Q: What does transition-state theory on rev-vdW-DF2//r2SCAN+rVV10 give for the reaction O-AlMe(OiPr)* + H2O2 → O-Al(OMe)(OiPr)* + H2O (oxidant's insertion; following O-H* + AlMe2(OiPr) → O-AlMe(OiPr)* + CH4; the grafted Al is bonded to one O and one OH of the surface) on (101) surface of α-cristobalite SiO₂ with 4.9 Q³ silanols per nm² (periodic cell with a 1.63 nm² cross section) (remark: not checked against measurements)?
A: The log10(r/s⁻¹) per free site from the gas at 1 Torr and 100 °C is -2.6, the log10(r/s⁻¹) per free site from the gas at 1 Torr and 200 °C is -1.5, the log10(r/s⁻¹) per free site from the gas at 1 Torr and 300 °C is -0.7, the log10(r/s⁻¹) per free site from the gas at 1 Torr and 400 °C is -0.1, the log10 surface reaction rate constant (s⁻¹, from the adsorbed state, 100 °C) is -1.2 and the log10 surface reaction rate constant (s⁻¹, from the adsorbed state, 200 °C) is 2.1.